Crystal; Space group; System; Theory; Remark; Average DOS within approximately ±0.4 eV of the Fermi level [states/eV per atom]
In2Cu; Fm-3m; neutral Cu-on-In antisite, 24-atom cell; PBEsol+D3(BJ); -; 0.348
B2 TiRu; -; tungsten incorporated on the titanium sublattice (W_Ti), 1 of 16 replaced; GGA-PBE; -; 0.381
monoclinic C3 Ge1 Pb3 Sn1; Cm; -; GGA-PBEsol; -; 0.092
tetragonal Al5 Cu1 Mo1 W1; P4/mmm; nickel incorporated on the copper sublattice (Ni_Cu), 1 of 4 replaced; optB88-vdW; doubtful; 0.305